Calculated properties

Crystal  Symmetry  Method  Efficiency η of a metalens zone (λ = 365 nm) [%]
Al1 Ge1 Te1  R-3m  Meep, on r²SCAN with the gap of HSE06  11.5
B2 Ca1 Hf1 O6  R-3  Meep, on r²SCAN with the gap of HSE06  35.8